HSE06 hybrid DFT run on WMoS4, atomically thin sheet finished: electron affinity = 4.0 eV
r2SCAN meta-GGA run on Ga3Al3As5Sb (P3m1), neutral Ga vacancy (V_Ga) (next to 3 As and 1 Sb), simulation box of 48 atoms finished: mean outward shift of the defect site's first shell of neighbours = -0.229 Å, largest shift of a host atom = 0.477 Å
r2SCAN meta-GGA run on Ga3NSb2 (I-4m2) finished: volume = 22 Å³ per atom
GGA-PBEsol run on covellite CuS (P63/mmc), Sb substituting for Cu (3-fold site), 16.7% Sb (remark: doubtful: the cell's symmetry or starting geometry may have kept it from a lower structure) finished: density of states within about 0.4 eV of the Fermi level = 0.446 states/eV per atom